First-principles data

the tetragonal P42/nmc phase of HfO2 with 6.25% of its cations replaced by Y, one adjacent cation plane after another along the c axis of the polar phase, and 1.56% of its O atoms removed for charge neutrality (relaxed lattice, Hf30Y2O63 simulation cell) was studied in r2SCAN+rVV10, where its crystallographic density equals 10.228 g cm⁻³.

ZrO2 in the tetragonal P42/nmc phase with 3.12% gallium and 3.12% niobium substitution on the cation sublattice (stress-free, Zr30GaNbO64 SQS supercell, one configuration) was studied in r2SCAN+rVV10, where its crystallographic density equals 6.078 g cm⁻³ and its effective polar phonon frequency ω_eff equals 205 cm-1.

Within DFT-PBEsol, vacancies created by randomly removing Sc atoms in Al2Sc in Fd-3m (c = 5.9/100 per lattice site, or 18% relative to Sc sites only) is found to have a volumetric mass density of 2.84 g cm⁻³ and a relative volume difference from the pristine crystal with the same number of sites (uncertain by 0.5 percentage points or more) of -0.4 %.

HfO2 with the monoclinic P21/c crystal structure (no applied stress or strain) was studied in r2SCAN+rVV10, where its crystallographic density equals 10.206 g cm⁻³ and its effective polar phonon frequency ω_eff equals 346 cm-1.

Within r2SCAN+rVV10, monoclinic (P21/c) Hf0.5Zr0.5O2 with Ga on 6.25% of the cation sites and compensating vacancies on 1.56% of the O sites (clamped to the polar phase's (001) plane at +2% biaxial strain, in its own lowest orientation, one quasi-random Hf15Zr15Ga2O63 cell) is found to have a crystallographic density of 7.774 g cm⁻³ and an effective polar phonon frequency ω_eff of 342 cm-1.

Within r2SCAN+rVV10, P42/nmc-phase ZrO2 whose cation sites are 3.12% Ca and whose O sites are 1.56% vacant, the vacancies compensating the dopant (+1% biaxial strain relative to the polar phase's (001) plane, lowest-energy orientation for this phase, one Zr31CaO63 SQS cell) is found to have a crystallographic density of 5.832 g cm⁻³ and an effective polar phonon frequency ω_eff of 176 cm-1.

P21/c HfO2 with 12.5% of the cations replaced by La, charge-balanced by O vacancies at 3.12% site concentration (-2% biaxial strain relative to the polar phase's (001) plane, lowest-energy orientation for this phase, one Hf28La4O62 SQS cell) was studied in r2SCAN+rVV10, where its crystallographic density equals 9.794 g cm⁻³ and its effective polar phonon frequency ω_eff equals 324 cm-1.

HfO2 in the tetragonal P42/nmc phase with 3.12% silicon and 3.12% tin substitution on the cation sublattice (stress-free, Hf30SiSnO64 SQS supercell, one configuration) was studied in r2SCAN+rVV10 (remark: the tetragonal cell is distorted, and is tetragonal only on average), where its crystallographic density equals 10.230 g cm⁻³ and its effective polar phonon frequency ω_eff equals 247 cm-1.